Relaxed structures from a DFT study of these cases:
- W on Zn's site with added H near the interface of amorphous Al2O3 on amorphous InGaZn4O7
- W on Zn's site near the interface of amorphous Al2O3 on amorphous InGaZn4O7

They can include metastable forms and reference structures, such as a clean host or a free molecule. Learned potentials proposed many of the starting structures, and made any amorphous part.

A periodic cell (Al52Ga11In11O155WZn43, charge +4), relaxed in r2SCAN:
273
Lattice="11 0 0 0 11 0 0 0 25.5228" pbc="T T T"
O 2.2 0.341 0.013
Al 3.637 1.375 0.042
Zn 3.588 4.408 0.04
Zn 0.565 1.342 0.175
O 5.546 3.94 0.166
O 8.564 7.761 0.182
Al 10.692 4.595 0.348
Zn 2.286 6.954 0.335
Zn 10.526 7.917 0.402
Zn 5.104 8.655 0.381
Ga 6.655 0.506 0.509
O 7.001 9.734 0.6
In 7.554 5.826 0.652
O 3.221 8.84 0.781
Zn 8.637 2.322 1.387
O 2.999 5.602 1.442
O 6.028 7.208 1.438
O 3.96 1.905 1.706
O 10.434 1.562 1.824
O 6.891 1.367 2.124
O 7.777 3.99 2.053
O 10.854 4.472 2.149
O 0.874 7.607 2.091
In 7.749 8.456 2.136
In 5.735 3.192 2.237
Zn 4.475 6.518 2.356
Zn 1.359 5.707 2.558
O 8.724 6.62 2.61
Zn 2.363 8.876 2.589
Zn 10.661 10.898 2.763
Ga 3.06 0.948 3.012
O 9.533 9.353 3.026
O 1.665 10.678 3.009
Zn 0.352 2.771 3.152
O 4.904 4.865 3.289
Zn 10.472 7.642 3.475
In 8.978 4.797 3.609
O 3.795 7.894 3.611
O 6.96 9.572 3.697
Zn 6.343 0.601 3.832
O 4.403 10.968 3.809
O 2.161 2.38 3.866
O 5.467 2.479 4.39
O 1.96 5.426 4.439
Zn 5.22 9.001 4.378
In 3.477 3.834 4.583
O 10.23 3.357 4.721
Ga 8.663 9.975 4.673
O 10.307 0.154 4.818
Zn 5.792 5.741 4.77
O 0.978 8.395 4.83
Zn 2.627 7.25 5.043
Zn 1.124 10.348 4.989
O 9.974 6.34 5.068
O 7.593 4.973 5.252
O 7.659 0.4 5.401
O 6.416 7.362 5.525
Zn 4.291 0.553 5.661
In 0.397 4.817 5.746
Zn 9.406 1.557 5.881
Ga 8.184 6.811 5.886
O 8.928 8.663 5.987
In 6.451 3.241 6.134
O 4.663 4.661 6.054
O 2.427 0.2 6.187
O 4.959 9.707 6.218
In 10.854 7.979 6.55
O 1.81 3.539 6.722
Zn 1.395 1.652 6.751
O 3.258 7.611 6.836
Zn 6.578 10.714 6.885
O 5.382 1.418 7.067
O 8.21 2.482 7.115
Zn 5.282 7.984 7.064
Zn 2.899 9.549 7.336
O 0.575 6.145 7.437
O 10.711 1.432 7.614
O 8.672 6.717 7.736
O 0.912 9.278 7.729
Zn 4.639 5.051 7.932
O 6.213 3.976 8.219
Zn 2.304 6.767 8.252
Zn 4.148 1.133 8.525
Zn 9.685 2.826 8.512
O 5.588 6.696 8.467
O 6.728 9.642 8.487
Ga 1.952 3.733 8.565
Zn 0.08 10.776 8.576
Zn 6.958 2.24 8.659
Zn 7.293 5.53 8.775
Zn 10.242 5.685 8.886
In 8.322 8.425 8.924
O 3.858 10.226 8.98
O 2.603 2.104 9.1
O 3.14 5.016 9.176
O 8.803 4.423 9.358
O 0.393 3.996 9.469
O 9.453 10.037 9.618
O 5.629 1.424 9.9
O 8.511 1.985 10.048
O 2.47 7.494 9.99
Zn 5.619 10.271 10.045
Zn 5.588 7.499 10.146
O 10.431 7.053 10.274
O 1.087 10.852 10.284
O 7.492 7.088 10.375
In 2.768 9.489 10.644
Ga 8.444 0.264 10.659
In 2.022 1.563 11.029
Ga 8.419 3.635 11.051
Zn 3.314 5.065 11.142
Ga 1.053 7.158 11.081
Ga 5.429 2.548 11.264
O 4.712 8.626 11.311
Zn 10.675 9.784 11.279
O 6.608 3.961 11.365
Zn 0.293 4.352 11.395
O 6.988 10.49 11.402
Zn 8.938 6.935 11.661
O 3.459 0.198 11.761
O 3.734 3.182 11.763
O 9.507 4.913 11.91
O 1.141 8.726 12.03
O 9.59 0.177 12.12
O 0.554 2.563 12.126
O 1.682 5.69 12.135
O 9.328 8.552 12.71
O 8.389 2.542 12.906
O 4.659 5.107 12.923
Zn 6.679 5.129 12.914
Ga 10.049 1.719 12.963
Zn 7.812 9.731 12.975
Zn 4.814 8.063 13.11
O 5.424 1.835 13.216
Al 4.01 0.56 13.34
O 7.958 6.226 13.727
Zn 10.982 8.611 13.688
O 3.023 1.924 13.831
Zn 9.686 5.343 13.837
W 4.254 3.52 13.868
O 3.1 7.55 13.891
Al 2.001 6.138 14.024
O 6.435 8.553 14.101
Ga 7.16 2.073 14.197
Zn 1.232 2.69 14.198
O 2.618 4.371 14.213
O 0.273 6.732 14.279
O 0 1.185 14.39
O 4.206 10.098 14.353
O 6.16 3.852 14.53
O 10.616 3.879 14.504
O 7.173 10.99 14.546
O 1.248 9.672 14.779
Al 7.612 7.458 14.985
Al 2.851 8.953 14.964
Al 5.819 9.944 15.275
Al 0.286 10.96 15.555
O 4.197 2.925 15.758
O 7.909 1.955 15.879
O 9.11 7.749 15.89
O 9.641 10.352 15.941
O 4.376 5.386 16.007
O 1.922 5.989 15.972
Al 8.133 0.226 16.094
Al 6.104 4.97 16.102
O 6.607 6.637 16.133
Al 0.272 6.763 16.102
Al 10.758 3.846 16.225
O 1.454 3.201 16.291
Al 2.869 4.338 16.266
O 5.328 0.235 16.553
O 3.22 8.411 16.578
O 6.59 9.108 16.665
O 10.273 5.49 16.765
O 7.568 4.361 16.936
O 0.852 0.526 17.031
Al 9.736 8.939 17.023
Al 4.758 1.818 17.085
O 0.396 8.265 17.057
O 9.863 2.938 17.352
Al 3.516 6.443 17.4
Al 1.54 1.959 17.614
Al 7.99 2.666 17.564
Al 8.735 5.469 17.689
O 7.731 0.156 17.815
Al 6.417 7.577 17.767
O 3.246 1.568 17.942
Al 1.978 8.687 17.882
O 6.064 2.61 18.028
O 3.074 4.672 17.978
Al 6.109 10.366 18.031
O 5.055 6.539 18.345
O 7.798 6.709 18.509
O 2.439 7.18 18.604
O 9.464 9.487 18.677
O 2.298 10.096 18.838
O 1.071 2.943 18.984
O 5.835 8.88 18.988
O 8.704 2.013 19.173
Al 10.178 3.123 19.217
O 9.181 4.653 19.21
Al 8.948 0.229 19.299
O 5.161 0.3 19.326
Al 3.381 0.42 19.305
Al 2.502 4.184 19.581
Al 5.731 3.15 19.694
O 6.451 4.75 20.022
Al 5.178 5.977 20.039
O 3.946 3.095 20.119
O 1.109 5.325 20.064
O 0.737 8.463 20.07
Al 9.999 8.566 20.079
O 10.681 0.327 20.245
Al 8.131 5.696 20.222
Al 2.01 6.98 20.327
Al 1.199 10.192 20.423
O 9.289 7.071 20.475
O 3.565 5.594 20.607
Al 5.005 8.686 20.561
O 7.766 10.802 20.575
O 2.451 0.477 20.8
Al 6.153 0.409 20.952
O 10.52 3.074 21.017
O 3.283 8.363 20.957
O 5.971 2.151 21.129
O 5.863 7.207 21.128
Al 0.548 4.434 21.456
O 5.274 10.026 21.636
Al 10.763 1.46 21.711
O 9.571 9.241 21.67
Al 4.325 2.655 21.86
O 2.169 3.821 22.028
O 8.362 5.606 22.056
O 1.82 6.67 22.132
Al 9.038 7.346 22.216
O 0.962 10.11 22.344
Al 8.415 10.494 22.254
O 9.244 1.139 22.536
Al 3.289 5.368 22.507
Al 2.372 0.354 22.592
Al 2.961 8.105 22.742
O 4.004 1.168 22.755
O 4.724 4.126 22.805
O 6.825 0.369 22.947
O 1.095 1.644 22.96
O 10.775 4.88 22.99
O 7.626 8.01 22.98
O 4.217 6.872 23.116
Al 5.978 7.265 23.066
O 10.438 7.538 23.307
O 7.559 3.416 23.394
Al 8.955 4.618 23.357
Al 10.627 9.359 23.387
Al 5.064 10.581 23.392
Al 7.902 1.697 23.541
O 3.257 9.879 23.489
Al 0.817 6.39 23.669
Al 1.67 3.293 23.777
O 8.961 9.977 23.924
Al 6.051 4.263 23.99
O 2.299 5.124 24.091
O 5.754 8.903 24.093
O 6.538 5.93 24.194
O 1.942 7.893 24.227
Al 7.705 8.905 24.571
O 3.061 2.76 24.737
Al 2.135 9.593 25.026
O 5.061 0.434 25.086
O 0.421 3.183 25.112
O 9.077 4.748 25.142
O 0.31 9.581 25.097
O 8.009 1.491 25.266
O 0.36 6.162 25.442

A periodic cell (Al52Ga11In11O155WZn43, charge +3, net moment 1 μB), relaxed in r2SCAN:
273
Lattice="11 0 0 0 11 0 0 0 25.5228" pbc="T T T"
O 2.156 0.315 0.034
Zn 3.543 4.398 0.039
Al 3.591 1.348 0.083
Zn 0.531 1.324 0.198
O 5.505 3.911 0.177
O 8.537 7.734 0.192
Al 10.677 4.571 0.374
Zn 2.233 6.969 0.408
Zn 10.502 7.893 0.385
Zn 5.086 8.637 0.395
Ga 6.638 0.5 0.506
In 7.53 5.806 0.646
O 6.99 9.728 0.599
O 3.213 8.843 0.81
Zn 8.592 2.333 1.414
O 2.983 5.583 1.461
O 6.012 7.182 1.468
O 10.399 1.578 1.842
O 3.88 1.882 1.753
O 6.837 1.381 2.116
O 7.727 4.013 2.081
O 0.895 7.585 2.076
In 7.737 8.451 2.129
In 5.654 3.196 2.236
O 10.839 4.469 2.182
Zn 4.447 6.503 2.39
Zn 1.361 5.69 2.609
Zn 2.356 8.89 2.625
O 8.756 6.648 2.652
Zn 10.677 10.904 2.769
O 9.506 9.386 2.962
Ga 3.009 0.932 3.098
O 1.628 10.657 3.069
Zn 0.32 2.762 3.176
O 4.825 4.856 3.367
Zn 10.439 7.663 3.433
In 8.951 4.814 3.639
O 3.773 7.878 3.647
O 6.928 9.588 3.668
Zn 6.242 0.551 3.78
O 4.348 10.926 3.855
O 2.101 2.364 3.962
O 5.352 2.446 4.316
Zn 5.244 8.925 4.421
O 1.954 5.41 4.497
Ga 8.619 10.035 4.608
In 3.438 3.81 4.705
O 10.248 0.17 4.792
O 10.193 3.34 4.755
Zn 5.73 5.711 4.827
O 0.868 8.297 4.787
O 9.902 6.258 5.135
Zn 2.565 7.285 5.073
Zn 0.979 10.241 5.13
O 7.528 4.945 5.252
O 7.624 0.504 5.352
O 6.305 7.325 5.591
Zn 4.255 0.44 5.751
Zn 9.358 1.635 5.834
In 0.376 4.807 5.796
O 8.826 8.658 5.826
Ga 8.087 6.835 5.911
In 6.438 3.098 5.963
O 2.379 0.204 6.161
O 4.773 4.51 6.193
O 5.124 9.724 6.2
In 10.684 7.881 6.52
Zn 1.345 1.701 6.558
O 1.856 3.552 6.725
O 3.187 7.713 6.86
Zn 6.625 10.784 6.907
O 5.352 1.484 7.088
O 8.089 2.595 7.125
Zn 5.19 8.082 7.182
O 0.661 9.467 7.332
Zn 2.642 9.596 7.446
O 10.655 1.557 7.475
O 0.58 6.165 7.459
O 8.729 6.908 7.734
Zn 4.676 5.068 8.019
Zn 2.324 6.746 8.272
Zn 10.936 10.859 8.42
Zn 9.668 2.941 8.459
O 5.606 6.758 8.531
Zn 4.121 1.099 8.629
Zn 6.894 2.171 8.615
Ga 1.955 3.686 8.603
O 6.769 9.868 8.584
O 3.839 10.204 8.824
Zn 10.243 5.774 8.917
O 5.913 3.946 9.028
Zn 7.223 5.674 9.017
In 8.293 8.573 8.971
O 3.072 5.053 9.145
O 2.614 2.131 9.269
O 8.753 4.568 9.264
O 0.33 3.955 9.41
O 9.471 10.166 9.605
O 8.532 2.108 9.948
O 1.186 10.639 9.92
O 5.608 1.44 9.972
O 2.613 7.544 9.997
O 10.546 7.119 10.297
Zn 5.562 7.504 10.335
Zn 5.896 10.476 10.282
O 7.576 7.229 10.424
In 2.95 9.575 10.623
Ga 5.467 3.14 10.682
Ga 8.756 0.507 10.809
In 1.592 1.363 10.966
Ga 8.503 3.709 10.983
Zn 3.482 5.426 11.117
Ga 1.175 7.258 11.102
Zn 10.766 9.776 11.149
Zn 0.471 4.428 11.329
O 4.922 9.065 11.306
O 6.828 3.997 11.573
O 7.341 10.732 11.599
O 10.375 0.704 11.685
Zn 9.064 7.009 11.689
O 9.652 4.877 11.837
O 3.181 0.305 11.882
O 4.121 3.588 11.895
O 5.026 6.336 11.858
O 1.272 8.839 12.006
O 1.745 5.763 12.101
O 0.89 2.798 12.265
O 9.494 8.79 12.54
Zn 6.57 5.53 12.699
O 8.488 2.277 12.844
Zn 4.768 7.946 12.987
Zn 7.755 9.494 12.97
Ga 10.277 2.016 13.09
Al 4.048 0.491 13.358
O 5.523 1.605 13.379
O 8.088 6.351 13.59
Zn 0.097 8.679 13.626
W 4.429 3.33 13.821
Zn 9.701 5.289 13.767
O 3.058 7.538 13.878
Ga 7.27 1.604 13.997
Al 1.987 6.111 13.99
O 0.193 6.747 14.127
O 6.431 8.441 14.091
O 3.241 1.842 14.162
Zn 1.491 2.693 14.232
O 2.877 4.463 14.204
O 0.234 1.142 14.335
O 5.888 4.391 14.258
O 10.53 3.706 14.388
O 4.23 10.013 14.358
O 7.293 10.752 14.595
O 1.284 9.62 14.861
Al 7.633 7.384 14.99
Al 2.887 8.892 14.988
Al 5.814 9.846 15.279
Al 0.374 10.975 15.57
O 7.837 1.864 15.799
O 1.704 5.93 15.841
O 9.148 7.812 15.837
O 4.576 3.219 15.976
Al 0.106 6.781 15.967
O 9.729 10.398 16.002
Al 8.172 0.173 16.126
Al 10.764 3.831 16.119
Al 5.901 4.913 16.073
O 4.302 5.721 16.074
O 1.513 3.26 16.212
Al 2.918 4.508 16.172
O 6.75 6.499 16.183
O 5.362 0.2 16.54
O 10.095 5.451 16.552
O 3.22 8.381 16.624
O 6.487 8.987 16.687
O 7.41 4.242 16.905
O 0.921 0.582 17.034
Al 9.776 8.949 17.031
Al 4.86 1.83 17.077
O 0.378 8.189 17.07
O 9.857 2.926 17.247
Al 1.633 2.026 17.538
Al 7.972 2.607 17.5
Al 3.592 6.507 17.52
Al 8.602 5.379 17.572
O 7.732 0.025 17.817
Al 6.452 7.512 17.807
O 3.311 1.569 17.905
O 3.047 4.739 17.941
Al 1.946 8.65 17.873
Al 6.082 10.293 18.022
O 6.159 2.438 18.152
O 5.105 6.524 18.461
O 7.83 6.645 18.533
O 2.459 7.2 18.668
O 9.49 9.442 18.698
O 2.244 10.072 18.828
O 1.098 2.966 18.914
O 8.779 1.934 19.079
Al 10.205 3.085 19.122
O 9.177 4.593 19.106
O 5.91 8.836 19.05
O 5.113 0.199 19.333
Al 8.951 0.171 19.294
Al 3.346 0.392 19.259
Al 2.515 4.203 19.527
Al 5.758 3.111 19.727
O 3.953 3.108 20.096
O 6.487 4.704 20.067
O 1.131 5.309 20.087
Al 5.217 5.931 20.129
O 0.74 8.431 20.123
Al 10.009 8.518 20.097
Al 8.194 5.636 20.179
O 10.672 0.277 20.266
Al 2.015 6.974 20.369
Al 1.191 10.168 20.423
O 9.333 7.009 20.49
O 3.579 5.58 20.643
Al 5.019 8.655 20.589
O 7.757 10.807 20.587
O 2.446 0.455 20.788
Al 6.115 0.366 20.914
O 10.536 3.038 20.95
O 3.295 8.345 21.001
O 5.924 2.095 21.157
O 5.865 7.183 21.199
Al 0.565 4.375 21.445
Al 10.743 1.44 21.693
O 9.538 9.2 21.676
O 5.284 9.997 21.669
Al 4.26 2.638 21.851
O 2.188 3.765 22.044
O 8.379 5.55 22.047
O 1.826 6.645 22.163
Al 9.029 7.296 22.223
Al 8.403 10.483 22.259
O 0.956 10.079 22.355
O 9.232 1.132 22.541
Al 3.283 5.339 22.525
Al 2.353 0.328 22.588
O 3.97 1.149 22.767
O 4.711 4.092 22.814
Al 2.968 8.078 22.78
O 6.824 0.334 23.004
O 1.067 1.62 22.956
O 10.786 4.808 22.99
O 7.63 7.948 23.021
Al 5.969 7.234 23.099
O 4.209 6.833 23.166
O 10.436 7.497 23.311
O 7.546 3.386 23.412
Al 8.956 4.576 23.364
Al 10.617 9.323 23.38
Al 5.052 10.576 23.406
O 3.247 9.857 23.514
Al 7.893 1.669 23.561
Al 0.82 6.351 23.686
Al 1.643 3.26 23.788
O 8.957 9.951 23.925
Al 6.031 4.221 23.999
O 2.276 5.086 24.101
O 5.747 8.875 24.111
O 6.526 5.885 24.214
O 1.94 7.861 24.261
Al 7.691 8.89 24.573
O 3.028 2.729 24.763
Al 2.118 9.572 25.039
O 5.027 0.424 25.113
O 0.4 3.159 25.134
O 0.291 9.545 25.097
O 9.065 4.718 25.156
O 8.011 1.479 25.289
O 0.335 6.133 25.45

A periodic cell (Al52Ga11In11O155WZn43, charge -1, net moment 1 μB), relaxed in r2SCAN:
273
Lattice="11 0 0 0 11 0 0 0 25.5228" pbc="T T T"
Al 3.627 1.36 0.02
Zn 3.56 4.393 0.069
Zn 0.55 1.327 0.235
O 5.506 3.888 0.157
O 8.562 7.752 0.172
Al 10.681 4.567 0.35
Zn 2.209 7.006 0.441
Zn 5.08 8.642 0.404
Ga 6.636 0.499 0.53
Zn 10.502 7.892 0.481
O 7.008 9.73 0.589
In 7.556 5.8 0.691
O 3.201 8.872 0.798
Zn 8.599 2.304 1.443
O 2.973 5.598 1.437
O 5.99 7.199 1.423
O 3.932 1.869 1.675
O 10.391 1.527 1.807
O 7.708 3.974 2.045
O 6.859 1.364 2.125
O 10.836 4.451 2.128
O 0.868 7.588 2.063
In 7.725 8.434 2.147
In 5.659 3.183 2.296
Zn 4.45 6.501 2.393
O 8.665 6.564 2.532
Zn 1.338 5.657 2.598
Zn 2.342 8.896 2.664
Zn 10.681 10.876 2.804
Ga 3.023 0.946 3.028
O 9.519 9.319 2.982
O 1.643 10.681 2.966
Zn 0.297 2.752 3.165
O 4.827 4.856 3.335
Zn 10.479 7.642 3.505
In 8.893 4.789 3.635
O 3.774 7.892 3.614
O 6.942 9.574 3.678
O 4.398 10.948 3.741
Zn 6.324 0.6 3.843
O 2.129 2.421 3.768
O 5.427 2.465 4.399
Zn 5.209 8.989 4.42
O 1.895 5.459 4.461
O 10.127 3.323 4.682
In 3.361 3.834 4.71
Ga 8.642 9.99 4.651
O 10.259 0.143 4.785
Zn 5.698 5.772 4.819
O 0.933 8.379 4.782
O 9.895 6.34 5.025
Zn 2.588 7.262 5.069
Zn 1.012 10.328 5.2
O 7.515 5.01 5.263
O 7.656 0.434 5.369
Zn 4.312 0.637 5.591
O 6.331 7.406 5.55
In 0.299 4.801 5.763
Zn 9.394 1.621 5.854
Ga 8.101 6.843 5.911
O 8.873 8.664 5.936
O 2.462 0.299 6.082
O 4.648 4.669 6.1
In 6.415 3.27 6.176
O 4.965 9.791 6.195
In 10.779 7.959 6.541
O 1.842 3.586 6.603
O 3.255 7.712 6.819
Zn 1.468 1.657 6.931
Zn 6.588 10.793 6.884
O 5.403 1.472 7.014
O 8.178 2.519 7.132
Zn 5.314 8.131 7.186
Zn 2.91 9.65 7.263
O 0.53 6.182 7.446
O 0.823 9.531 7.353
O 10.656 1.5 7.529
O 8.624 6.753 7.748
Zn 4.653 5.14 7.969
Zn 2.302 6.809 8.201
O 6.178 4.006 8.296
O 6.679 9.629 8.422
Zn 4.176 1.177 8.466
Zn 9.679 2.896 8.513
Ga 1.957 3.833 8.466
O 5.572 6.779 8.532
Zn 10.938 10.812 8.478
Zn 6.99 2.282 8.714
O 2.498 2.081 8.775
Zn 7.254 5.581 8.864
Zn 10.192 5.697 8.901
O 3.816 10.306 8.898
In 8.257 8.445 9.009
O 3.072 5.133 9.086
O 0.389 3.952 9.416
O 8.752 4.448 9.42
O 9.436 10.068 9.623
O 5.633 1.371 9.836
O 2.394 7.639 9.897
Zn 5.664 10.259 10.047
O 8.539 2.013 10.082
O 1.037 10.916 10.089
O 10.442 7.043 10.295
Zn 5.463 7.377 10.346
O 7.48 7.112 10.45
In 2.745 9.592 10.571
Ga 8.538 0.321 10.76
In 1.942 1.688 10.796
Ga 5.248 2.568 11.133
Ga 8.378 3.609 11.146
Zn 3.431 5.145 11.14
Ga 1.084 7.188 11.075
Zn 10.741 9.861 11.238
O 3.539 3.196 11.258
Zn 0.329 4.401 11.349
O 4.702 8.939 11.263
O 7.095 10.468 11.394
O 6.56 3.833 11.484
Zn 8.97 6.942 11.697
O 2.961 0.221 11.895
O 9.528 4.883 11.901
O 4.901 6.203 11.868
O 1.145 8.773 12
O 9.776 0.286 12.133
O 0.665 2.651 12.142
O 1.69 5.709 12.092
Zn 6.476 5.439 12.662
O 9.349 8.602 12.703
O 5.205 1.524 12.789
Zn 4.729 7.896 12.941
O 8.499 2.514 13.028
Zn 7.743 9.626 12.972
Ga 10.213 1.813 13.052
Al 3.856 0.401 13.31
Zn 0.025 8.626 13.649
O 7.977 6.232 13.662
Zn 9.647 5.268 13.815
O 3.051 7.496 13.896
Al 2.029 6.019 13.99
Zn 1.564 2.843 14.081
O 6.407 8.485 14.095
W 4.861 2.901 14.153
O 2.866 4.391 14.245
O 0.263 6.74 14.215
O 3.307 1.72 14.337
Ga 7.24 1.99 14.311
O 5.849 4.495 14.328
O 0.295 1.286 14.395
O 4.205 10.001 14.36
O 10.744 3.915 14.464
O 7.245 10.873 14.635
O 1.289 9.648 14.817
Al 7.633 7.426 14.938
Al 2.873 8.872 14.964
Al 5.806 9.884 15.259
Al 0.43 0.029 15.546
O 9.09 7.879 15.854
O 8.136 1.872 15.962
O 1.817 5.954 15.96
Al 0.239 6.778 16.014
O 9.789 10.423 15.984
Al 8.217 0.161 16.126
O 4.569 3.168 16.086
Al 2.979 4.465 16.136
Al 5.99 5.043 16.056
O 4.358 5.701 16.115
Al 10.906 3.928 16.178
O 6.798 6.589 16.222
O 1.582 3.255 16.297
O 5.365 0.225 16.586
O 3.222 8.406 16.614
O 10.179 5.543 16.675
O 6.38 9.005 16.704
O 7.471 4.289 16.888
Al 9.812 8.973 17.001
O 0.969 0.551 17.059
O 0.412 8.225 17.066
Al 4.901 1.804 17.2
O 9.98 3.054 17.321
Al 8.095 2.684 17.549
Al 3.553 6.476 17.501
Al 1.661 2.013 17.563
Al 8.647 5.435 17.597
Al 6.445 7.544 17.812
O 7.766 10.939 17.822
Al 1.98 8.676 17.86
O 3.334 1.562 17.98
O 3.104 4.708 17.963
Al 6.096 10.285 18.02
O 6.24 2.464 18.194
O 5.076 6.583 18.474
O 7.807 6.653 18.574
O 2.442 7.205 18.657
O 9.561 9.437 18.694
O 2.277 10.057 18.87
O 1.159 2.924 18.988
O 8.872 1.906 19.054
Al 10.266 3.112 19.145
O 9.137 4.577 19.142
O 5.963 8.856 19.094
Al 8.985 0.146 19.271
O 5.147 0.221 19.348
Al 3.371 0.377 19.305
Al 2.541 4.181 19.538
Al 5.788 3.124 19.755
O 3.991 3.103 20.128
O 6.478 4.723 20.081
O 1.137 5.306 20.07
Al 5.208 5.947 20.115
Al 10.042 8.508 20.096
Al 8.176 5.657 20.193
O 0.767 8.425 20.17
O 10.71 0.272 20.288
Al 2.033 6.968 20.362
O 9.366 6.999 20.487
Al 1.214 10.159 20.462
O 3.581 5.579 20.642
Al 5.048 8.647 20.598
O 7.798 10.822 20.581
O 2.478 0.428 20.831
Al 6.158 0.366 20.932
O 10.54 3.057 20.966
O 3.326 8.332 20.998
O 5.967 2.099 21.175
O 5.882 7.173 21.205
Al 0.578 4.396 21.447
Al 10.762 1.452 21.693
O 9.547 9.198 21.661
O 5.306 9.997 21.663
Al 4.303 2.632 21.872
O 2.194 3.781 22.03
O 8.368 5.574 22.046
O 1.841 6.641 22.155
Al 9.046 7.313 22.217
Al 8.439 10.491 22.254
O 0.966 10.08 22.392
O 9.251 1.144 22.542
Al 3.294 5.335 22.53
Al 2.366 0.33 22.632
O 3.997 1.145 22.776
O 4.733 4.1 22.806
Al 2.988 8.068 22.778
O 1.089 1.639 22.927
O 6.85 0.329 22.971
O 10.78 4.835 22.971
O 7.643 7.968 23.011
Al 5.992 7.227 23.111
O 4.228 6.825 23.161
O 10.456 7.504 23.287
O 7.553 3.388 23.388
Al 8.951 4.594 23.358
Al 10.637 9.314 23.417
Al 5.077 10.549 23.405
O 3.278 9.835 23.489
Al 7.903 1.673 23.562
Al 0.833 6.36 23.69
Al 1.658 3.272 23.78
O 8.98 9.958 23.916
Al 6.043 4.226 24.015
O 2.278 5.088 24.086
O 5.758 8.868 24.105
O 6.556 5.885 24.207
O 1.955 7.86 24.247
Al 7.714 8.896 24.582
O 3.061 2.752 24.718
Al 2.126 9.571 25.027
O 5.053 0.406 25.079
O 0.413 3.158 25.102
O 9.073 4.722 25.129
O 0.307 9.528 25.115
O 7.995 1.478 25.279
O 2.175 0.347 25.402
O 0.334 6.138 25.43
